Computed values

With HSE06 on r2SCAN+rVV10 geometries, we obtain for polar Pca2₁ HfO₂ with cation-site fractions of 6.25% Sc and 3.12% W (zero stress, one Hf₂₉Sc₂WO₆₄ special quasirandom structure (SQS)) (remark: not checked against measurements) a calculated energy band gap (counting any defect levels) of 3.94 eV.
Calculations on La:HfO₂ (polar Pca2_1, 12.5% cation substitution, adjacent cation planes ⊥ a filled in sequence, compensating vacancies on 3.12% of O sites) (no applied stress, Hf₂₈La₄O₆₂ model cell, single-domain crystal, axis convention: 1 the longest axis, 3 parallel to P on the fluorite-referenced branch) with DFT (r2SCAN) (remark: not checked against measurements) yield a d33 of -0.8 pm/V, a d31 of -1.7 pm/V, a d32 of -1.2 pm/V, a d15 of -0.4 pm/V, a d24 of 10.4 pm/V and a d33,f piezo coefficient of a clamped thin film (c-axis direction) of -1.70 pm/V.
Calculations on H elimination from adsorbed SiH₃CH₃ to adsorbed SiH₂CH₃ on Si-terminated IrSi(011) (lattice axes b < a < c) carrying 5.1 F/nm² (periodic surface cell of 1.57 square nanometres) with harmonic transition-state theory on r2SCAN+rVV10//rev-vdW-DF2 (remark: the same calculation in rev-vdW-DF2 missed its lab check on clean surfaces' barriers; any barrier to entering the layer is left out) yield a log10 γ (reaction probability per gas-phase collision with the surface, no blocking by the layer, 300 °C) of 0.0.
Calculations on Mg on Pd's site in amorphous Pd80Si20 (mean over sites) with RPBE on r2SCAN geometries (remark: not checked against measurements; a learned potential made the glass; only 1 site gave a value; sites were chosen for an easy hop of the host's atom) yield an activation barrier for a jump into an adjacent vacant Pd site of 0.16 eV.
Calculations on C_{Si}–Fᵢ in 4H-silicon carbide (Si_h site, net magnetic moment 1 μB at q = 0 and 0 μB at q = -1, not the lowest-energy form but a metastable one at q = -1) with hybrid DFT (HSE06) (remark: one charge is never the lowest (negative U); the pair isn't bound at some charges; such energies were too low in their lab check) yield a vertical excitation energy from the defect level to the CBM, initial charge state -1 of 1.21 eV and a vertical emission energy for recombination of a valence band hole with the defect in charge state -1 of 1.93 eV.
Calculations on S_{Si}–Nᵢ in diamond cubic silicon (Fd3̄m) (most stable geometry for each charge state) with hybrid DFT (HSE06) yield a V_rel (q = 0) of 9.5 Å^3, a minimum dE_f/dε over defect orientations for biaxial tensile strain in the (001) plane, charge state 0 of -115 meV/%, a largest (most positive or least negative) strain derivative of the formation energy among defect orientations, (001) biaxial tension, q = 0 of 10 meV/%, a rate of change of the formation energy with uniaxial-stress tensile strain along [110], q = 0, lowest value over orientations of -110 meV/% and a dE_f/dε for uniaxial stress ∥ [110] (ε > 0 in tension, q = 0, max. over orientations) of 16 meV/%.
Calculations on a T-phase (P42/nmc) HfO₂ (100) film with 8 layers of metal ions and vacuum on both sides (Miller indices refer to a 3.6 × 3.6 × 5.2 Å cell, 2×1 supercell, clean surfaces) with one-shot HSE06 on r2SCAN+rVV10 orbitals and geometries (remark: not checked against measurements; it may have no barrier to the lower form; only metastable; the k-mesh can miss a band edge) yield an ionisation energy on the higher-vacuum-level side of 7.53 eV, an IP (surface with the lower vacuum level) of 5.93 eV, an electron affinity referenced to the higher of the slab's two vacuum levels of 3.45 eV, a χ (surface with lower E_vac) of 1.85 eV and a calculated energy band gap (counting any surface states) of 4.08 eV.
With r2SCAN+rVV10, we obtain for W substituting for Co at the coincidence interface of Si-terminated CoSi2(111) with two sheets of graphene (one solute atom per 1.10 nm², matched at 3:7 surface cells, rotated by 10.9°, graphene strained by 0.1% and 0.1%) (remark: the same calculation in r2SCAN missed its lab check; an idealized interface, with no sites tried inside the graphene) a Rice-Wang change in cleavage work per impurity atom (negative when embrittling), impurity left on the CoSi₂ side of the cleaved interface of -0.01 eV and a W_sep(segregated) − W_sep(clean) per unit area, solute on the CoSi₂ fracture surface of 0.00 J m⁻².
With ωB97M-V/C-PCM//B3LYP-D4, we obtain for the aqueous cleavage of the Si-B bond of SiH2(OH)-BH3⁻ (a cluster model of boron-doped silicon) by OH⁻ with N(CH3)4⁺ (adduct-free direct pathway, 1 M etchant as a preformed complex, 3 added explicit waters) (remark: this method missed its lab check) a relative Gibbs energy of the pre-reactive complex (25 °C, separated reactants as zero) of 4.6 kJ/mol, a relative Gibbs free energy of transition state 1 (H transfer, 25 °C, separated reactants = 0) of 147.2 kJ/mol, a relative Gibbs energy of the intermediate (bond unbroken, 25 °C, separated reactants = 0) of 63.9 kJ/mol, a Gibbs energy of the second transition state relative to the separated reactants (Si-O forms, Si-B breaks and 2 H transfers, 25 °C) of 117.4 kJ/mol and a Gibbs free energy of the product complex relative to the separated reactants at 25 °C of -116.3 kJ/mol.
With binary-encounter-Bethe (BEB) theory on G0W0 levels//ωB97X-D3(BJ), we obtain for gaseous BCl2(NSi2H6) (name: dichloro(disilylamino)borane) (remark: not checked against measurements) a total ionisation cross section σ_ion for 12 eV electrons of 0.169 Å², a total ionisation cross section σ_ion for 15 eV electrons of 2.31 Å², a total ionisation cross section σ_ion for 20 eV electrons of 7.00 Å², a total ionisation cross section σ_ion for 30 eV electrons of 13.4 Å², a total ionisation cross section σ_ion for 50 eV electrons of 18.1 Å² and a total ionisation cross section σ_ion for 70 eV electrons of 18.7 Å².
With hybrid DFT (HSE06), we obtain for Mg on Al's site next to a vacancy of N in wurtzite AlN (P63mc) (charge +1, spin 1/2, about Cs symmetry, nucleus: Al with 4 N at 1.86 to 1.92 Å, 2.97 Å from the atom with the most spin, mean of 2 alike) (remark: rough, as it's sensitive to the k-mesh; the isotropic part lacks core polarization) an isotropic component of the aluminum-27 hyperfine interaction of 9.06 MHz and a ²⁷Al dipolar hyperfine coupling b (A∥ = a_iso + 2b) of 0.64 MHz.
With HSE06 on r2SCAN geometries, we obtain for a Ga atom (bonded to 4 O; 3.93 Å from the defect) at an O vacancy with one H 3.3 Å away (charge -1; as H on metal; the missing O was bonded to 2 In and 2 Zn; the metals nearest to the vacant site are In at 1.6 Å, Zn at 1.8 Å, Zn at 2.0 Å, Zn at 2.3 Å and Zn at 3.6 Å) in amorphous In-Ga-Zn oxide (In:Ga:Zn = 5:1:6) (remark: such values missed their lab check; a learned potential made the glass; it may ionize in a larger cell; metals trap two of the electrons, and in HSE06 such forms are almost never as stable as charge +1) a ⁷¹Ga quadrupolar coupling constant C_Q of -17.8 MHz.
Calculations on the aqueous hydrolysis of the silicon model compound SiF₃-Si(OH)₃ at the Si-Si bond (associative pathway in pure water, 3 extra explicit H2O) with ωB97M-V/SMD//B3LYP-D4 (remark: this method missed its lab check) yield an overall free-energy barrier ΔG‡ (25 °C, largest climb from the reactants or any earlier minimum) of 88.1 kJ/mol and a log10 of the per-bond transition state theory rate in s⁻¹ at 25 °C in pure H2O of -2.6.
With rev-vdW-DF2, we obtain for cyclic C(CH)CHCHCHCH adsorbed on the Rh(100) surface a q_Bader(ads) of -0.38 e, a ΔΦ (after minus before adsorption) at one adsorbate per 1.16 nm² of -0.72 eV and a highest-frequency harmonic mode of the adsorbate of 3054 cm^-1.
With CCSD(T)//ωB97X-D3(BJ), we obtain for the gas-phase dissociation ReOF4 → ReF4 + O (remark: not checked against measurements; some of this molecule's thresholds have a large triples correction) a D_0 of 6.28 eV.
With PW6B95-D3(BJ)//ωB97X-D3(BJ), we obtain for the gas-phase proton-transfer reaction Ti(NH₂)F₃ + NH₃ → Ti(NH₂)₂F₂ + HF (remark: the same calculation in ωB97M-V missed its lab check on transition metals' reaction enthalpies) an enthalpy of reaction at 298 K of 98.1 kJ/mol.
With LAK on r2SCAN geometries, we obtain for an O atom (neighbours Ga at 1.75 Å (which has 3 O), Ga at 1.81 Å (4 O); 2.66 Å from the defect) at an O vacancy (charge +2; the missing O was bonded to 3 Ga; nearest metals Ga at 2.4 Å, Ga at 2.5 Å, Ga at 2.7 Å, Ga at 3.1 Å and Ga at 3.7 Å) in Ga₂O₃ (amorphous) (remark: such values missed their lab check; a learned potential made the glass; includes a lasting rearrangement of the glass; the sign means little, as η is near 1) a ¹⁷O quadrupole coupling constant (C_Q) of 4.61 MHz and an electric field gradient asymmetry parameter of 0.90.
Calculations on an O atom (bonded to 2 In, 1 Ga and 1 Zn; 3.40 Å from the defect) at an O vacancy holding two H (charge 0; as two H on metals; the missing O was bonded to 2 In and 2 Ga; nearest metals Ga at 1.6 Å, Ga at 1.9 Å, In at 2.9 Å, In at 3.4 Å and In at 3.5 Å) in amorphous mixed oxide of indium, gallium and zinc in the atomic proportions 3:2:1 with HSE06 on r2SCAN geometries (remark: such values missed their lab check; a learned potential made the glass; includes a lasting rearrangement of the glass) yield a ¹⁷O quadrupole coupling constant (C_Q) of 2.11 MHz.
Calculations on the reaction Ga-O + CH3OH → Ga-OCH3 + H-O of one molecule with one Ga-O bond in amorphous phase of InGaZnO₄ (typical 2.01 Å Ga–O bond, attacked Ga bonded to 5 O, leaving O to 2 Ga and 2 Zn at angles 89°, 106°, 126° to the bond, in the product) with r2SCAN+rVV10 (remark: a learned potential made the glass; other bonds change too; the molecule falls apart with no barrier) yield a q_Bader(attacked Ga) of 1.89 e, a net Bader charge on the departing O of -1.31 e, a q_Bader(O of the molecule) of -1.23 e and an AIM charge on the hydrogen atom being transferred of 0.66 e.
With DFT (PBEsol), we obtain for a periodically ordered alloy containing 1 Be_Cu per 16 Cu lattice sites in Cu (copper) (Fm3̄m) (Cu₁₅Be (neutral, Im-3m), loaded in tension along [110] with the transverse and shear stresses relaxed) (remark: not checked against measurements; earlier instabilities weren't tested) a theoretical tensile strength, taken at the first true-stress peak of 4.91 GPa, an engineering strain corresponding to the ideal tensile strength of 6.2 % and a change in ideal tensile strength relative to the pure host of -13.5 %.
With r2SCAN+rVV10, we obtain for the band of the antisymmetric Hf-Cl stretch of Cl bonded to Hf (one mode per cell) at the reacting site after the step Zr-O-H* + HfCl4 → Zr-O-HfCl3* + HCl (earlier: ZrCl4 binds at O-H and loses Cl as HCl, then H2O replaces the grafted group's Cl with OH, releasing HCl (three times)) on low-cristobalite SiO₂(101) (single-silanol coverage: 4.9 nm⁻²) (slab model with a cell area of 1.6 nm²) (remark: the product may have lower forms) a d_avg of the bonds involved in the stretching mode of 2.403 Å and a Cartesian force constant of the bonded pair projected onto the bond axis of 9.8 eV/Å².
With r2SCAN+rVV10, we obtain for the ligand transfer F* + HCl → Cl* + HF, which hands Cl to a top Sn atom (originally bonded to 6 F) on SnF₄(001) (in-plane supercell area: 1.65 nm2) a ZPVE correction to the adsorption energy before reaction of 0.05 eV and a ZPVE correction to ΔE_rxn (separated products relative to separated reactants) of 0.04 eV.
Calculations on CH₃/Ir(211) with 1.6 EtCp nm⁻² preadsorbed (periodic surface cell of 1.82 square nanometres) with RPBE//rev-vdW-DF2 (remark: the same calculation in rev-vdW-DF2 missed its lab check on clean surfaces) yield an adsorption energy, with more negative values meaning stronger binding of -2.00 eV.
Calculations on w-Al₀.₇₅Sc₀.₂₅N:(Be,O) with Be substituting 8.33% of cations and O substituting 8.33% of anions (fully relaxed, one Al₃₂Sc₁₂Be₄N₄₄O₄ SQS, uniform switching through the layered hexagonal (P6_3/mmc) structure) with r2SCAN+rVV10 (remark: this method missed its lab check; real films switch at far lower fields) yield an intrinsic coercive field for forward switching, from the steepest slope of the energy path of 16.1 MV/cm and a theoretical intrinsic coercivity from the steepest slope of the polarization-reversal path, backward of 15.4 MV/cm.